* orthorhombic Mg₂Sc₂Y (Cmcm, no. 63): r2SCAN states at the Fermi level per eV per atom of its element (Y 4d) 1.16, states at the Fermi level per eV per atom of its element (Sc 3d) 1.37
* trigonal O₉RhSr₃Ti₂ (P-3m1, no. 164): r2SCAN states at the Fermi level per eV per atom of its element (Sr 4d) 0.035, states at the Fermi level per eV per atom of its element (Rh 4d) 2.04, states at the Fermi level per eV per atom of its element (Ti 3d) 0.037, states at the Fermi level per eV per atom of its element (O 2p) 0.20